Computed values

CsVOBr₂Cl₂ (space group C2) / PET-OMAD-S (machine-learned potential) (remark: doubtful: the cell and its end members may not have kept one structure) / E_mix (ref. CsVOCl₄ and CsVOBr₄, both C2) -0.783 meV atom⁻¹
CsVOBrCl₃ (space group P1) / r2SCAN+D3(BJ)-ATM (remark: doubtful: it includes the strain energy of another functional's geometry) / E_mix (ref. CsVOCl₄ and CsVOBr₄, both C2) 2.169 meV atom⁻¹